Simulation summary

optB88-vdW on rev-vdW-DF2 geometries gives an ordered monolayer of the phosphonic acid C12H27O3P (R-PO(OH)2 → RPO3H* + H*, R = dodecyl, H* on a surface anion) on bare rutile SnO₂(110) (packing density 4.66 molecules/nm², 2 per supercell) (remark: not checked against measurements; sensitive to the slab's thickness; not every molecule is bonded to the surface) a reaction energy per molecule relative to the uncoated surface and gas-phase molecules (negative = favorable) of -4.00 eV.

hybrid DFT (HSE06) gives a S atom occupying an O lattice site (S_O) in HZO (Pc) (on the O sublattice with 2 Hf and 2 Zr neighbours, average bond length 2.19 Å, total magnetization 1 μB for q = +5 and 0 μB for q = +4, in a metastable structure at q = +5) (remark: it has rearranged away from the named sites; one charge is never the lowest (negative U); an unsure charge correction; a lower structure may be missing) a mass-weighted displacement ΔQ between charge states +5 and +4 of 2.70 amu^½ Å and a largest atomic displacement between the +5 and +4 charge states of 0.16 Å.

DFT (r2SCAN) gives Nb diffusion along the symmetrical [1-10] tilt boundary (Σ = 3, (112) boundary plane) in body-centred cubic Mo (remark: this method missed its lab check) an energy change on segregation from the lowest-energy site in bulk Mo (negative if energetically favourable) of 0.04 eV.

detailed balance with unit sticking on rev-vdW-DF2 predicts that TaCp(CO)4 adsorbed on N-terminated ε-TaN(10-11) (remark: this method missed its lab check on binding energies) has a log10(k_des/s⁻¹) at 200 °C of -20.4, a log10(k_des/s⁻¹) at 300 °C of -13.4 and a log10(k_des/s⁻¹) at 400 °C of -8.4.

DFT (r2SCAN) predicts that a Ca atom occupying an Y lattice site paired with a Si atom occupying an Y lattice site (Ca_Y–Si_Y) in cubic yttrium oxide (charge 0, C1 symmetry, local vibrational mode: the 3rd highest of 4, mainly a stretch of O-Si) (remark: its lab check passed, but had no case like this) has a harmonic vibrational frequency of 759 1/cm, a wavenumber ν̃ in the harmonic approximation (Si-30 replacing Si-28 on the defect's Si site) of 750 1/cm and a harmonic vibrational frequency with ¹⁸O substituted for ¹⁶O at an O site 1.69 Å from the defect Si atom of 744 1/cm.

r2SCAN+rVV10 gives a C atom (in C12H29N3Ta; bonded to N and 3 C) of the adsorbed product of the step N-H* + Ta(NtBu)(NEt2)3 → N-Ta(NtBu)(NEt2)2* + HNEt2 on β-Si₃N₄(0001) (6.0 NH₂/nm², 6.0 NH/nm²) (θ = 0.67 nm⁻²) (remark: the product may have lower forms) a bond length d(C-N) of 1.45 Å, a length of the shortest carbon–carbon bond of 1.53 Å, a longest C–C bond length of 1.54 Å and a perpendicular height above the outermost heavy atom of the adsorbate-free substrate of 3.3 Å.

RPBE//r2SCAN+rVV10 gives the reaction Cl* + H* → HCl(g) (recombinative desorption) at two bonded surface atoms (Ga-Cl and Sb-H) on otherwise clean GaSb(110) (1.58 nm² cell) (remark: not checked against measurements) an energy of reaction to the separated products of 0.59 eV, a ΔEr to the adsorbed product state, prior to desorption of 0.69 eV and a desorption energy of the gaseous product of -0.09 eV.

HSE06 (partly with r2SCAN force constants) + T-matrix and Boltzmann transport predicts that a Pt atom occupying a Zn lattice site (Pt_Zn) in zinc oxide (q = -1, spin 1/2, with off-center relaxation of Pt, defects at 1×10²⁶ m⁻³, phonon-electron scattering omitted) (remark: the same calculation in r2SCAN missed its lab check on dopants that give free carriers; the defect's scattering is probably a little low; leaves out scattering by the defect's spin or reorientation; the longest shear waves are probably too slow) has an average inverse relaxation time for phonon-defect scattering at 0.5 THz of 0.15 ns⁻¹ and an average inverse relaxation time for phonon-defect scattering at 1 THz of 7.0 ns⁻¹.

hybrid DFT (HSE06) gives a Ca atom occupying a Ga lattice site paired with a F atom occupying a N lattice site (Ca_Ga–F_N) in gallium nitride (charge 0, spin 1/2, about C1 symmetry, nucleus: Ca with 1 F at 2.18 Å and 3 N at 2.21 to 2.24 Å, part of the defect, 3.12 Å from the atom with the most spin) (remark: this charge is never the stable one; the isotropic part lacks core polarization) a principal ⁴³Ca hyperfine coupling smallest in magnitude of -21.9 MHz, a Ca-43 hyperfine principal value with the intermediate modulus of -22.0 MHz and a largest-magnitude principal value of the ⁴³Ca hyperfine tensor of -31.5 MHz.

r2SCAN+rVV10 predicts that one NH3 molecule in As₂Se₃ glass (guest stationary in the most stable position of one cell, its centre 2.56 Å from the nearest atom of the empty glass, nearest guest–host pair N–As at 2.50 Å) (remark: a learned potential made the glass) has a total Bader charge of the molecule of 0.08 e, a max. bond length (molecule) of 1.023 Å, a displacement of the most displaced atom of the amorphous host of 0.42 Å and a strain energy E_strain of the host glass of 0.15 eV.

optB88-vdW on rev-vdW-DF2 geometries predicts that an ordered monolayer of the carboxylic acid C11H5F17O2 (R-COOH → RCOO* + ½ H2, R = 1H,1H,2H,2H-perfluorodecyl) on bare Cu(110) (remark: this kind of calculation missed its lab check) has a surface density that minimises the energy per adsorbed molecule (2.79, 3.19 and 3.72 compared) of 2.79 molecules/nm².

PBEsol on HSE06 geometries gives Si on B's site next to a vacancy of B in BN (F-43m) (charge 0, spin 1, about Cs symmetry, nucleus: B with 4 N at 1.51 to 1.58 Å, 4.1 Å from the atom with the most spin, mean of 2 alike) (remark: the sign means little, as η is near 1) a boron-11 quadrupole coupling constant (QCC) of 0.65 MHz.